{"formula": "CaLaSi4", "sg": "P6/mmm", "xc": "DFT-r2SCAN", "crystal density [g/cm^3]": 3.85, "formation energy ΔEcp relative to the most competing phases [meV per atom]": 69, "energy of cohesion [eV atom⁻¹]": 4.61, "D(EF) [per eV per atom]": 0.44}
{"formula": "CaTaN2", "sg": "R-3m", "xc": "DFT-r2SCAN", "crystal density [g/cm^3]": 8.59, "formation energy ΔEcp relative to the most competing phases [meV per atom]": 21, "D(EF) [per eV per atom]": 0.31}
{"formula": "LaCuSe2", "sg": "P21/c", "xc": "r2SCAN+rVV10", "crystal density [g/cm^3]": 6.52, "formation energy ΔEcp relative to the most competing phases [meV per atom]": -13, "energy of cohesion [eV atom⁻¹]": 4.99, "observed": "density 6.65 g/cm³ (monoclinic, X-ray)"}
{"formula": "cubic GeTe", "sg": "Fm-3m", "xc": "optB86b-vdW", "crystal density [g/cm^3]": 6.25, "formation energy ΔEcp relative to the most competing phases [meV per atom]": 14, "observed": "density 6.16 g/cm³ (cubic, 298 K)"}
{"formula": "zirconium oxysulfate", "sg": "I-4m2", "xc": "DFT-r2SCAN", "crystal density [g/cm^3]": 3.78, "formation energy ΔEcp relative to the most competing phases [meV per atom]": 52, "energy of cohesion [eV atom⁻¹]": 5.62}
{"formula": "Hf3Zr3RuIn2", "sg": "P-62m", "xc": "DFT-r2SCAN", "crystal density [g/cm^3]": 9.70, "formation energy ΔEcp relative to the most competing phases [meV per atom]": 58, "energy of cohesion [eV atom⁻¹]": 5.60, "D(EF) [per eV per atom]": 1.13}
{"formula": "RbBiTi2O6", "sg": "P4/mmm", "xc": "r2SCAN+rVV10", "crystal density [g/cm^3]": 5.29, "energy of cohesion [eV atom⁻¹]": 5.67}
{"formula": "RbF2", "sg": "I4/mmm", "xc": "r2SCAN+rVV10", "crystal density [g/cm^3]": 3.67, "formation energy ΔEcp relative to the most competing phases [meV per atom]": -45, "energy of cohesion [eV atom⁻¹]": 2.95}